Calculated properties

compound & space group & case & functional & result \\
\hline
hexagonal CaEu & #187 & (11-20) surface plane, thickness t = 11.7 Å & DFT (PBE) & largest atomic spin magnetic moment 7.132 Bohr magnetons \\
monoclinic ordered InSe$_{0.75}$S$_{0.25}$ & #12 & two-dimensional structure, 1-layer-thick film & PET-MAD-S 1.6+D3(BJ) (machine-learned potential) & cleavage energy 0.31 J m-2 \\